Calculated properties

[PBE0-D3(BJ)//ωB97X-D3(BJ)] the gas-phase dissociation [CuCl]2 → CuCl + CuCl (remark: not checked against measurements): BDE(0 K) = 2.20 eV
[ωB97M-V//ωB97X-D3(BJ)] the gas-phase dissociation Si(NEtMe)(OMe)3 → Si(OMe)3 + NEtMe (remark: not checked against measurements): BDE(0 K) = 4.44 eV
[ωB97M-V//ωB97X-D3(BJ)] reaction RhBr(CO)3(g) → RhBr(CO)2(g) + CO(g) (remark: not checked against measurements): BDE(0 K) = 1.33 eV
[PBE0-D3(BJ)//ωB97X-D3(BJ)] gas-phase dissociation WOF4(NHMe2) → WF4(NHMe2) + O (remark: not checked against measurements): BDE(0 K) = 7.08 eV
[PBE0-D3(BJ)//ωB97X-D3(BJ)] reaction FeBr2(CO)(g) → FeBr(CO)(g) + Br(g) (remark: not checked against measurements): BDE(0 K) = 2.92 eV
[CCSD(T)//ωB97X-D3(BJ)] reaction TiOI(g) → TiI(g) + O(g) (remark: not checked against measurements; some of this molecule's thresholds have a large triples correction): BDE(0 K) = 7.33 eV
[ωB97M-V//ωB97X-D3(BJ)] gas-phase dissociation InH(NMe2) → InH + NMe2 (remark: not checked against measurements): BDE(0 K) = 1.05 eV
[PBE0-D3(BJ)//ωB97X-D3(BJ)] gas-phase dissociation BH2(SMe) → BH(SMe) + H (remark: not checked against measurements): BDE(0 K) = 4.23 eV
[r2SCAN-D4//ωB97X-D3(BJ)] reaction Si(NH3)(g) → Si(g) + NH3(g) (remark: not checked against measurements): BDE(0 K) = 1.09 eV
[B2GP-PLYP-D3(BJ)//ωB97X-D3(BJ)] reaction InH3(OH2)(g) → InH2(OH2)(g) + H(g) (remark: not checked against measurements): BDE(0 K) = 3.04 eV
[r2SCAN-D4//ωB97X-D3(BJ)] the gas-phase dissociation SeCl(NMe2) → Se(NMe2) + Cl (remark: not checked against measurements): BDE(0 K) = 2.57 eV
[r2SCAN-D4//ωB97X-D3(BJ)] the gas-phase dissociation HfCp2H2 → HfCpH2 + Cp (remark: not checked against measurements): BDE(0 K) = 4.72 eV
[B2GP-PLYP-D3(BJ)//ωB97X-D3(BJ)] gas-phase dissociation InMe2(OSiH3) → InMe2 + SiH3O (remark: not checked against measurements): BDE(0 K) = 4.37 eV
[r2SCAN-D4//ωB97X-D3(BJ)] gas-phase dissociation BMe2(OiPr) → BMe(OiPr) + CH3 (remark: not checked against measurements): BDE(0 K) = 4.00 eV
[B2GP-PLYP-D3(BJ)//ωB97X-D3(BJ)] reaction TeOF(g) → TeO(g) + F(g) (remark: not checked against measurements): BDE(0 K) = 3.57 eV
[ωB97M-V//ωB97X-D3(BJ)] reaction CF3CF=CH2(g) → CF3CCH2(g) + F(g), parent molecule: 2,3,3,3-tetrafluoropropene (remark: not checked against measurements): BDE(0 K) = 5.33 eV
[PBE0-D3(BJ)//ωB97X-D3(BJ)] gas-phase dissociation SnH3(SMe) → SnH3 + SMe (remark: not checked against measurements): BDE(0 K) = 2.85 eV
[r2SCAN-D4//ωB97X-D3(BJ)] gas-phase dissociation MoCp(OMe) → MoCp + OCH3 (remark: not checked against measurements): BDE(0 K) = 4.70 eV
[B2GP-PLYP-D3(BJ)//ωB97X-D3(BJ)] reaction MoCl2(CO)(g) → MoCl2(g) + CO(g) (remark: not checked against measurements; a ground state's spin is unsure): BDE(0 K) = 1.08 eV
[ωB97M-V//ωB97X-D3(BJ)] reaction AsHBr2(g) → AsHBr(g) + Br(g) (remark: not checked against measurements): BDE(0 K) = 2.49 eV
[PBE0-D3(BJ)//ωB97X-D3(BJ)] bond breaking in a free MoI molecule to give neutral Mo and I atoms (remark: not checked against measurements; includes a large, rough spin-orbit shift): BDE(0 K) = 2.60 eV
[PBE0-D3(BJ)//ωB97X-D3(BJ)] reaction Hf(NH2)(g) → Hf(g) + NH2(g) (remark: not checked against measurements; an atom's spin-orbit lowering may be too small): BDE(0 K) = 4.37 eV
[ωB97M-V//ωB97X-D3(BJ)] gas-phase dissociation ZrCl(OMe) → Zr(OMe) + Cl (remark: not checked against measurements; a ground state's spin is unsure): BDE(0 K) = 5.08 eV
[B2GP-PLYP-D3(BJ)//ωB97X-D3(BJ)] gas-phase dissociation Mo(NtBu)2Br2 → Mo(NtBu)Br2 + NtBu (remark: not checked against measurements; the double hybrid and the other functionals disagree): BDE(0 K) = 5.18 eV